Simulation summary

triclinic Ca2CuP2O8 [#2] / r2SCAN+U / electrons per atom (filled shells, Cu 3d) 9.2 / band centre from the valence band top (filled shells, Cu 3d) -3.18 eV / electrons per atom (filled shells, P 3p) 1.0 / band centre from the valence band top (filled shells, P 3p) -5.04 eV / electrons per atom (filled shells, O 2p) 5.1 / band centre from the valence band top (filled shells, O 2p) -2.81 eV